r2SCAN+U predicts that cubic CoF6Ta (space group Fm-3m) has a formation enthalpy of -2.95 eV atom⁻¹.
r2SCAN+U predicts that orthorhombic CdCl6Mn2 (space group Pnnm) has a formation enthalpy of -1.53 eV atom⁻¹.
HSEsol gives tetragonal Ba2O6SnZr (space group P4/mmm) a formation enthalpy of -2.95 eV atom⁻¹.
r2SCAN predicts that trigonal Cd2EuP2 (space group P-3m1) has a formation enthalpy of -0.76 eV atom⁻¹.
r2SCAN gives monoclinic Si4U2W3 (space group P21/c) a formation enthalpy of -0.35 eV atom⁻¹.
r2SCAN gives tetragonal CuGeSi2Sr (space group I4mm) a formation enthalpy of -0.27 eV atom⁻¹.
r2SCAN+U gives monoclinic GeK4O20V7 (space group Pc) a formation enthalpy of -2.38 eV atom⁻¹.
r2SCAN+U predicts that Tl3MnF5 (space group P63/mcm) has a formation enthalpy of -2.16 eV atom⁻¹.
PBE gives hexagonal B2Pt3Rb (space group P6/mmm) a formation enthalpy of -0.15 eV atom⁻¹.
r2SCAN gives orthorhombic As2CuMn2Na (space group Pmmn) a formation enthalpy of -0.46 eV atom⁻¹.
Measurements on Rb2O2 (Immm) find a formation enthalpy of -472 kJ/mol (298 K). r2SCAN gives Rb2O2 (space group P42/mnm) a formation enthalpy of -1.09 eV atom⁻¹.
r2SCAN predicts that BaBe2GaP3 (space group P42/mmc) has a formation enthalpy of -0.67 eV atom⁻¹.